DFT results

hydroxylated monoclinic HfO$_2$ (001) slab, 7.6 bridging OH per nm², etch step *Hf + *OH + HF(g) + H2O(g) → *Hf-F + H2O(g) + H2O(g) (HF turning OH into H2O, with H2O as the proton's relay), 1.06 nm² slab cell | HSE06-D3(BJ)//r2SCAN+rVV10 (remark: not checked against measurements; a better way to the gas may need less) | E$_{des}$,total (both gaseous products) 1.76 eV